elementary step NH(ads) + O(ads) → OH(ads) + N(ads) on Ru(101̄1) | optB88-vdW//rev-vdW-DF2 (remark: the same calculation in rev-vdW-DF2 missed its lab check) | Ea relative to separately adsorbed reactants 1.43 eV
the reaction MoCl5* + B* → MoCl4* + BCl* on Mo(321) | RPBE//rev-vdW-DF2 (remark: the barrier may be far too high, as the path may not begin at the reactant's lowest pose; further bonds break past the saddle) | Ea relative to separately adsorbed reactants 1.02 eV